Zr2TiSe3Te3 (Cm), sheet, 1 layer by rVV10 -> E<sub>form</sub> -0.88 eV atom⁻¹
As<sub>2</sub>Se<sub>3</sub> (P-3m1, #164) by rVV10 -> calculated smallest direct gap 0.326 eV; vs experiment: As2Se3 (phase not stated): smallest direct gap = 2.0 eV (single crystal, 300 K, optical absorption)
Cl<sub>2</sub>PdSe<sub>6</sub> (P2<sub>1</sub>/c, #14), neutral antisite Cl on the Pd sublattice, 36-site supercell by DFT-r2SCAN -> total magnetic moment per cell 1 μ_B, highest spin magnetic moment among all atomic sites 0.167 μ_B
(001) AuPt<sub>4</sub>Sn surface (P2<sub>1</sub>/m, #11), thickness t = 13.8 Å by DFT-r2SCAN -> mean nearest-neighbour distance 2.777 Å, vertical distance between the film's topmost and bottommost nuclei 11.95 Å, minimum nearest-neighbour distance 2.741 Å
Au<sub>3</sub>GaMg<sub>4</sub> (P4/mmm, #123), neutral antisite Au on the Ga sublattice, 32-atom supercell, elemental reference states by rMS-RPBEl (remark: doubtful: it includes the strain energy of another functional's geometry) -> ΔE<sub>f</sub> -1.19 eV
IrMgNbRu (F-43m, #216) by DFT-r2SCAN -> a-axis length 6.245 Å
GaMg<sub>6</sub>Zn (I4/mmm, #139) by DFT-r2SCAN (remark: doubtful) -> electronic DOS in a window of about ±0.4 eV centered on the Fermi energy 0.349 states/eV per atom
Na3VF6 (P21/c) by HSEsol -> calculated widest band gap in the vicinity of the Fermi level 3.838 eV, calculated gap between the highest occupied and lowest unoccupied levels 3.518 eV, highest spin magnetic moment among all atomic sites 1.636 μ_B
AgPt<sub>2</sub> (I4<sub>1</sub>/amd, #141) by MACE-MPA-0 (machine-learned potential) -> V/N 17.4 A^3/atom
Au2Al (Cmc21) by DFT-PBEsol -> V/N 16.5 A^3/atom
(110) AlCo<sub>2</sub>NiPt<sub>2</sub> surface (P4mm, #99), thickness t = 3.8 Å by DFT (LDA) -> electronic DOS in a window of about ±0.2 eV centered on the Fermi energy 1.560 states/eV per atom, highest spin magnetic moment among all atomic sites 1.998 μ_B
(110) AgPdY<sub>2</sub> surface (P4/mmm, #123), thickness t = 19.8 Å by DFT-HSE06 -> WF 3.19 eV
(100) MgPt<sub>2</sub>SrZn surface (I-4m2, #119), thickness t = 8.3 Å by rMS-RPBEl (remark: doubtful: it includes the strain energy of another functional's geometry) -> γ<sub>surf</sub> 0.99 J/m2
MnS<sub>2</sub> (P-3m1, #164) by LDA (VWN) -> magnetic moment per atom 0.95 μB per atom
(001) CrCu<sub>8</sub> surface (I4/mmm, #139), thickness t = 3.6 Å by DFT-HSE06 -> magnetic moment per atom 0.51 μB per atom
Ge8S3Te5 (Pm), neutral Ge-on-Te antisite (site 1 of 5), 32-atom cell, from the pure elements by DFT-HSE06 (remark: doubtful: it includes the strain energy of another functional's geometry) -> ΔE<sub>f</sub> 1.34 eV
Ge<sub>4</sub>Ir (P3<sub>1</sub>21, #152), Ta on the Ge site (site 2 of 3), 1 of 24 replaced by HISS -> electronic DOS in a window of about ±0.4 eV centered on the Fermi energy 0.147 states/eV per atom
α-P<sub>2</sub>W, N on the P site (6-fold site), 1 of 24 replaced by DFT-HSE06 -> electronic DOS in a window of about ±0.4 eV centered on the Fermi energy 0.213 states/eV per atom
AlNi<sub>4</sub>Zr<sub>5</sub> (P4/m, #83), vanadium on the Zr site (4-fold site), 1 of 15 replaced by DFT-r2SCAN -> energy of substitution 0.75 eV
(100) BBaF<sub>5</sub> surface (Pmn2<sub>1</sub>, #31), thickness t = 12.4 Å by DFT-PBEsol -> conduction band minimum below the vacuum level 1.48 eV
Cd<sub>2</sub>CsP<sub>2</sub>Rb (P-3m1, #164) by DFT-HSE06 -> calculated smallest direct gap 0.920 eV, orientationally averaged effective hole mass (harmonic average) 0.161 m0
alpha′-Ag<sub>3</sub>In by DFT-PBEsol -> electronic DOS in a window of about ±0.2 eV centered on the Fermi energy 0.289 states/eV per atom, avg. Fermi velocity v<sub>F</sub> 12.67 10⁵ m/s
C<sub>7</sub>NbZr<sub>6</sub> (R-3m, #166) by DFT-PBEsol -> electronic DOS in a window of about ±0.4 eV centered on the Fermi energy 0.219 states/eV per atom
Au<sub>2</sub>Ni<sub>3</sub>Zn<sub>3</sub> (P-4m2, #115), Li on the Au site (next to 4 Ni and 8 Zn), 12.5% Li doping by DFT-r2SCAN -> a-axis length 3.723 Å, c-axis lattice parameter 7.565 Å, average bond length at the dopant site (12 nearest neighbors) 2.632 Å, change in average atomic volume -1.149 %